Calculated properties

With PBE, we obtain for TiWC (space group P3m1) a volume of 13 Å³ per atom.
Calculations on Ga3Al4As7 (space group R3m) (R3m order with 29% unlike pairs) with PET-OMAD-S+D3(BJ) (machine-learned potential) yield a bulk modulus of 71 GPa.